At the r²SCAN molecular dynamics level, the recoil ejection of SiCl from the surface of 4.9 nm⁻² single-silanol α-cristobalite SiO2(101) modified by 0.6 nm⁻² HCl (SiCl launched as a whole with 41.5 eV along the outward normal, its Si having 3 bonds to surface O and lying 3.51 Å below the outermost atom, 1.63 nm² surface cell, T = 0 K, single trajectory) shows a kinetic energy of the SiCl along the normal (at 39.09 fs) of 19.72 eV, a kinetic energy of the SiCl along the normal (at 45.03 fs) of 18.57 eV, a kinetic energy of the SiCl along the normal (at 52.24 fs) of 17.53 eV, a kinetic energy of the SiCl along the normal (at 58.61 fs) of 17.00 eV, a kinetic energy of the SiCl along the normal (at 66.24 fs) of 16.63 eV and a kinetic energy of the SiCl along the normal (at 72.92 fs) of 16.43 eV.